Simulation summary

monoclinic HfO2, calcium substituting for hafnium complexed with sulfur substituting for oxygen, net charge 0, at the O lattice position having 3 Hf atoms 2.04 to 2.14 Å away | DFT (r2SCAN) (remark: such values missed their lab check) | initial-state O 1s ΔBE referenced to the defect-free host (1 atom, distance to defect center 3.3 Å, algebraic minimum over 2 nonequivalent sites at that distance): -0.25 eV | initial-state O 1s core-level shift (CLS, binding-energy scale) from pristine bulk for one atom in the shell 3.3 Å from the defect center, higher in value of the shell's 2 site classes: 0.28 eV | initial-state O 1s core-level binding energy shift relative to the pristine crystal for an atom 3.4 Å from the defect center: -0.02 eV | initial-state O 1s core-level binding energy shift relative to the pristine crystal for an atom 3.7 Å from the defect center: -0.40 eV | initial-state O 1s core-level binding energy shift relative to the pristine crystal for an atom 3.8 Å from the defect center: -0.08 eV | initial-state O 1s core-level binding energy shift relative to the pristine crystal for an atom 4.7 Å from the defect center: 0.36 eV
BCl3 adsorbed on GaAs(110), with one OH on each top Ga and one H on each top As, coverage 0.74 per nm², reacted: split into BOHCl2 (with OH from the surface, unbound) and Cl (on Ga), 1 B-Cl bond opened | r²SCAN+rVV10 (remark: not checked against measurements; the surface is metastable, as it has a lower form; other products may be lower) | reactive adsorption energy from the gas (negative if exothermic): -2.28 eV
near-interfacial germanium vacancy in a SiO2/Si0.5Ge0.5 heterostructure ((001) orientation, Si0.5Ge0.5 strained to match Si), depth in Si0.5Ge0.5 = 2.0 Å relative to interface 2, first-shell neighbours 1×Ge, 3×Si | hybrid DFT (HSE06) (remark: one site in one model; the defect moves or rebonds away from this site; its rebonding leaves an atom further out short of a bond) | total spin magnetic moment (q = -3): 1 μB | minimum Si-Ge distance across the vacancy (q = -3): 2.37 angstrom | largest Hirshfeld atomic magnetic moment, on Si, in charge state -3: 0.20 μB
cassiterite (O2Sn), carbon substituting for oxygen, total magnetic moment 1 μB for q = +5 and 0 μB for q = +4, metastable configuration at q = +5 | DD-r²SCAN (remark: it has rearranged away from the named sites; one charge is never the lowest (negative U); the same atoms are lower as another defect; a lower electronic state was found; an unsure charge correction; such values missed their lab check) | relaxation energy in charge state +5, from the equilibrium geometry of charge state +4: 1.88 eV | S (q = +5, from the q = +4 geometry): 68 | effective mode energy in charge state +5, one-dimensional +5/+4 configuration coordinate: 25 meV | relaxation energy in charge state +4, from the equilibrium geometry of charge state +5: 1.50 eV | S (q = +4, from the q = +5 geometry): 42 | effective mode energy in charge state +4, one-dimensional +5/+4 configuration coordinate: 32 meV
reconstructed clean β-Si3N4(0001), one impact of a neutral 25 eV O atom, incident along the normal, aimed at a point 0.1 Å from the highest Si atom, on a line that passes 0.10 Å from Si 0.6 Å below the top and 1.66 Å from N at the top, slab at 0 K, at the moment of the greatest force on the projectile | PBEsol on r²SCAN geometries (remark: not checked against measurements; one trajectory, not a mean) | potential energy relative to the slab at rest and the projectile at infinity: 16.48 eV
pristine p(2×2)-reconstructed Si(100) with buckled dimers, N atom (bonded to H, C and Si, and to Si of the surface) of intact adsorbed SiH2(NHtBu)2, θ = 0.42 nm⁻² | PBEsol ΔSCF on r²SCAN+rVV10 geometries (remark: not checked against measurements; at best metastable, as a reacted form is lower) | core-level N 1s binding-energy shift (relative to N bonded to H, C and Si in gaseous SiH2(NHtBu)2): 1.01 eV
SiH3Br* dissociation to SiH3* and Br* on C54-phase TiSi2(131) with mixed Si/Ti termination (indexed with a < b < c) | optB88-vdW//rev-vdW-DF2 (remark: the same calculation in rev-vdW-DF2 missed its lab check; the saddle has no imaginary mode on a rigid slab; it probably has a faster way to split; the saddle is mainly another motion than the bond's breaking) | transition-state energy relative to the adsorbed reactant: 0.45 eV | ETS relative to the gas-phase reactant: -1.16 eV
a-GaZnO (Ga:Zn = 1:1), O atom (bonded to 3 Ga and 1 Zn; 3.49 Å from the defect) at an O vacancy holding one H (charge +1; as H on metal; the missing O was bonded to 1 Ga and 3 Zn; nearest metals Zn at 1.9 Å, Zn at 1.9 Å, Ga at 2.0 Å, Zn at 2.4 Å and Zn at 3.7 Å) | LAK on r²SCAN geometries (remark: such values missed their lab check; a learned potential made the glass; the sign means little, as η is near 1) | ¹⁷O QCC (C_Q): -2.55 MHz
amorphous In-Ga-Zn oxide (In:Ga:Zn = 3:2:1), Zn atom (neighbours O at 1.98, 1.99, 2.01 and 2.01 Å; nearest metal Ga at 3.29 Å; 2.78 Å from the defect) at interstitial H (charge +1; as a hydroxyl; nearest metals Ga at 2.5 Å, In at 2.7 Å, Zn at 2.8 Å, Ga at 3.1 Å and In at 3.1 Å) | LAK ΔSCF on r²SCAN geometries (remark: not checked against measurements; a learned potential made the glass; includes a lasting rearrangement of the glass; without the cell's charged background, about 0.2 eV higher per unit of positive charge) | Zn 2p core-level binding energy shift relative to the Zn average in the defect-free film: 0.30 eV
cubic BN (F-43m) doped with Si on 6.25% of the N sites (5.3×10²¹ cm⁻³), ordered neutral dopants, r2SCAN lattice parameters of the pristine host, site symmetry -43m, spin-orbit coupling neglected | TASK on r²SCAN geometries (remark: not checked against measurements; another form is close in energy, and other methods may prefer it; its carriers are neither clearly free nor bound; the valence band edge is ill-defined) | ΔE on doping, lowest split VBM level (majority spin): -0.806 eV | share of the majority-spin VBM spectral weight carried by the lowest split level: 57 % | ΔE_VBM (doped − undoped, 2nd-lowest sublevel, maj. spin): 2.014 eV | majority-spin spectral weight carried by the second-lowest level arising from the splitting of the valence band maximum (VBM): 37 %
bare (111)-oriented Cu, band of the bend of CH bonded to two C and Cu (mixed with the bend of CH bonded to two C; the 2nd highest in wavenumber of 8 such; one mode per cell) at the reacting site after the step RuCp2 → Ru(C5H5)* + C5H5*, slab model with a cell area of 0.9 nm² | DFT (PBEsol) (remark: such values missed their lab check in r2SCAN+rVV10; the product may have lower forms) | band position (harmonic approximation): 1201 cm⁻¹
Mo72Si18N10 as a non-crystalline solid, static configuration from a melt quench | LDA + Kubo-Greenwood on PBEsol geometries (remark: the same calculation in r2SCAN missed its lab check on glasses; quenched so fast that a real film may be bonded otherwise; a learned potential made the glass) | residual electrical resistivity: 136 uOhm cm
reaction Cu(hfac)(cod)* → Cu(cyclo[CCH2CH2CHCHCH2CH2CH])(hfac)* + H* on Al/Cu-terminated θ-CuAl2(101), cod: 1,5-cyclooctadiene, hfac: hexafluoroacetylacetonate | rev-vdW-DF2 (remark: this method missed its lab check; the surface itself rearranges; it probably has a faster way to split) | transition-state energy relative to the adsorbed reactant: 1.53 eV | ETS relative to the gas-phase reactant: -0.90 eV
BN (space group F-43m), manganese substituting for boron, +1 charge state, electron spin 1/2, approximately tetragonal (D2d) center | PBEsol on HSE06 geometries (remark: not a gapped ground state in this method) | summed spin population Σρ(B): 0.08 electrons | summed spin population Σρ(Mn): 0.93 electrons | summed spin population Σρ(N): -0.01 electrons
amorphous In-Ga-Zn oxide (In:Ga:Zn = 5:1:3), O atom (neighbours Ga at 1.88 Å (which has 3 O), In at 2.05 Å (5 O), In at 2.18 Å (6 O); 2.96 Å from the defect) at an O vacancy (charge 0; the missing O was bonded to 1 In, 1 Ga and 1 Zn; nearest metals Ga at 1.4 Å, Zn at 1.6 Å, In at 2.1 Å, Zn at 3.3 Å and Zn at 3.4 Å) | DFT (r2SCAN) (remark: not checked against measurements; a learned potential made the glass; with the core hole its sign may differ) | initial-state ΔBE(O 1s) vs. the O mean in the defect-free film: -0.18 eV | ΔEB(O 1s, initial state) with respect to the same site in the defect-free cell: -0.20 eV
MFM capacitor at 0 V (ferroelectric: Pca21 Hf0.5Zr0.5O2 (111), both electrodes: Pt (111)), 6 cation planes thick, ordered alloy, fcc Pt strained to fit the film, abrupt single-domain model, polarization counted from cubic fluorite, with 1/2 H added for each outermost cation at its top interface, polarized away from the top interface | RPBE on r²SCAN+rVV10 geometries (remark: not checked against measurements; an electrode reconstructed in the reference capacitor; includes any change in the interface's reconstruction) | energy change from the stoichiometric interface, relative to H2 at 0 K, uncorrected: 0.05 eV per H added
incoming O atom adsorbed on Mo(321) with 6.3 Br per nm² already on the surface, periodic surface cell of 1.11 square nanometres | rev-vdW-DF2 | shortest O–Mo bond length between adsorbate and surface: 1.99 angstrom
BaZrO3 (perovskite, 8 f.u.) with 1 Ga-for-Zr and 1 Nb-for-Zr substitutions, lowest-energy configuration found, relaxed to zero stress, space group C2/m | r²SCAN+rVV10 (remark: not checked against measurements; its symmetry isn't settled) | normalised weight w_O at the valence band edge: 0.99 | proportion of the conduction band edge derived from niobium states: 0.52 | proportion of the conduction band edge derived from zirconium states: 0.36 | proportion of the conduction band edge derived from oxygen states: 0.10
α-Al2O3 (space group R-3c), Hf on Al's site next to interstitial H, charge -2, atom: O with 2 Al at 1.75 to 1.79 Å and 1 Hf at 2.10 Å, 2.1 Å from the defect | PBEsol ΔSCF on r²SCAN geometries (remark: such values missed their lab check) | EB(O 1s) − EB(O 1s, perfect crystal): -1.92 eV
Hf2Si2O5N2 with an amorphous structure, one H2 molecule, lowest-energy solute site in one amorphous cell, centred 2.59 Å from the nearest atom of the solute-free host, minimum solute–host separation r(H–Hf) = 2.58 Å | r²SCAN on r²SCAN+rVV10 geometries (remark: not checked against measurements; a learned potential made the glass) | dissolution energy (referenced to the free gas, negative if favorable): -0.17 eV
polar orthorhombic (Pca21) Hf0.5Zr0.5O2 with Sr on 3.12% of the cation sites, compensating vacancies on 1.56% of the O sites and uncompensated vacancies on 3.12% of the O sites, stress-free, one quasi-random Zr16Hf15SrO61 cell | r²SCAN+rVV10 (remark: not checked against measurements) | bulk modulus K (VRH): 208 GPa | shear modulus (Voigt–Reuss–Hill average): 103 GPa
a-InGaO (In:Ga = 2:1), In atom (bonded to 5 O; 3.54 Å from the defect) at an O vacancy holding one H (charge +1; as H on metal; the missing O was bonded to 2 In and 1 Ga; nearest metals Ga at 1.9 Å, In at 2.1 Å, In at 2.2 Å, In at 3.4 Å and In at 3.6 Å) | LAK on r²SCAN geometries (remark: such values missed their lab check, which had only other elements; a learned potential made the glass) | ¹¹⁵In quadrupolar coupling constant C_Q: -168 MHz
perovskite-type BaTiO3 with 2 Gd and 1 vacancy, both on the Ba sublattice, per 8 formula units, lowest-energy config. found, stress = 0, SG P4mm, pseudocubic a ≤ b ≤ c | DFT (LDA) (remark: not checked against measurements; functionals give different forms of the perovskite cell) | cell length a: 3.844 angstrom | cell length b: 3.844 angstrom | unit cell parameter c: 4.065 angstrom | V/f.u.: 60.06 Å^3 | average bond angle at the anions bridging octahedra: 163.2 degrees
amorphous HfO2 on amorphous SiO2, Hf atom (bonded to 7 O at 1.96 to 2.40 Å; bonded to the added O; 0.1 Å into the amorphous SiO2 from the interface) at interstitial O (charge -2; 1.4 Å into the amorphous SiO2 from the interface) in a stack | PBEsol ΔSCF on HSE06 geometries (remark: atoms' shifts narrowly missed their lab check; one small model of the interface; includes a wider rearrangement of the stack; the frozen core made Hf's shifts 21% too large in test molecules) | Hf 4f BE shift vs. the same atom without the defect: -0.56 eV | Hf 4f chemical shift due to initial-state effects, relative to the same atom in the defect-free system: -0.61 eV | Hf 4f chemical shift due to final-state effects, relative to the same atom in the defect-free system: 0.05 eV
SiTi (space group Pnma), free-standing [010] nanowire (d = 1.02 nm), periodic Ti10Si10 cell of 20 atoms, current parallel to the wire, at 300 K | RPBE on rescaled r²SCAN geometries (remark: not checked against measurements) | G_ball: 3.89 G₀ | ballistic conductance per unit cross-sectional area: 0.363 ×10¹⁵ S/m² | ballistic conductance per unit area relative to bulk: 1.44 | conductivity normalised by its bulk value at the same constant τ: 0.831 | percentage of ballistic conductance from the spin channel that dominates transport: 55 %
otherwise H-passivated Si(110) surface, reaction GeCl3* + H* → GeCl2* + HCl(g) (elimination from an adsorbed fragment; the group's Cl leaves with the other site's H, and its Ge atom bonds to that site) at two bonded surface atoms (Ge-GeCl3 and Ge-H), computational cell spanning 1.25 nm^2 | r²SCAN+rVV10 (remark: the saddle may be that of another motion) | ΔZPE of the activation barrier: -0.06 eV
Ta(110) (clean surface), ordered monolayer of the alkyne C6H10 (R-C≡CH → RCC* + ½ H2, R = butyl), areal density 5.21 nm⁻², 2-molecule supercell | BEEF-vdW on rev-vdW-DF2 geometries (remark: not checked against measurements) | ΔE_rxn per molecule (vs uncoated surface + gas, negative if favourable): -3.55 eV | work function of the surface without the monolayer: 5.01 eV
Si adatom on freestanding monolayer 1T-HfS2 | hybrid DFT (HSE06) | favored charge state with the Fermi energy at the gap centre: 2 e | maximum stable defect charge q_max: 2 e | lowest stable charge state: 0.00 e
H3O⁺-assisted hydrolysis of Si(OSiH3)(OH)2–OSiH3 (a cluster mimicking SiO2) at the Si–O bond in water, explicit solvation by 6 further H2O, 1 mol dm⁻³ etchant, associative mechanism as an alternative to the lowest route found | PBE0-D3(BJ)/SMD//B3LYP-D4 (remark: this method missed its lab check; probably too high, as the hydronium must stay beside the bond) | overall free-energy barrier ΔG‡ (25 °C, largest climb from the reactants or any earlier minimum): 81.6 kJ mol⁻¹
MgZnO2(Pmc21):Ge_Mg 6.25%, 1.3×10²¹ cm⁻³, non-SOC calculation, ordered alloy host at its undoped r2SCAN lattice constants, periodic neutral impurity array | HSE06 on r²SCAN geometries (remark: not checked against measurements) | calculated Eg (undoped host): 3.844 eV | calculated gap between occupied and unoccupied bands of the doped supercell at the sampled k-points: 2.353 eV
GaInO4Zn (space group R3m), bromine substituting for oxygen, direction-averaged, ordered crystal model, O site in a 1 Ga/3 Zn coordination shell, defect charge q = +1, phonon-electron scattering omitted | r²SCAN + T-matrix and Boltzmann transport (remark: this method missed its lab check on dopants that give free carriers; the defect's scattering is probably a little low; the real, disordered material conducts heat much less well) | defect concentration for a 10% reduction in lattice thermal conductivity at 300 K: 2.4e+19 per cm³ | defect concentration for a 50% reduction in lattice thermal conductivity at 300 K: 7.9e+20 per cm³
solid Fe(C5H4Cl)2 (C5H4Cl has SMILES Clc1cc[cH-]c1), molecular solid, C2/c, 2 f.u. per primitive cell | rev-vdW-DF2 (remark: this method missed its lab check on differences between like compounds; melting and decomposition are ignored; this method overstates metal-organics' vapor pressures, on average over tenfold; this functional's sublimation energies depend on the pseudopotentials) | log10 vapour pressure (Pa) at 25 °C: -0.8 | log10 vapour pressure (Pa) at 50 °C: 0.5 | log10 vapour pressure (Pa) at 100 °C: 2.5 | log10 vapour pressure (Pa) at 150 °C: 4.1 | subl. temp. (VP = 1 mmHg): 362 K